Calculated properties

[DFT (LDA)] SnTi2 in P63/mmc, under 8 GPa: calculated bandgap energy = 0.00 eV
[AM05] Pt4VTa3 in I4/mmm: calculated bandgap energy = 0.00 eV
[AM05] tetragonal IrV, +1% isotropic strain within the (100) plane: calculated bandgap energy = 0.00 eV
[PBEsol+DMFT] TiZrSb2O in C2/m: calculated bandgap energy = 0.00 eV
[HISS] CaNi2Ge2 in I4/mmm: calculated bandgap energy = 0.00 eV
[optB88-vdW] Ge2Si in Imm2, uniaxial [001] strain of -4.5%, laterally clamped (remark: doubtful: so small a gap may close between the k-points): calculated bandgap energy = 0.08 eV
[DFT (LDA)] Nb5TiC3 in R3: calculated bandgap energy = 0.00 eV
[DFT-HSE06] CuRuCoTi in F-43m: calculated bandgap energy = 0.00 eV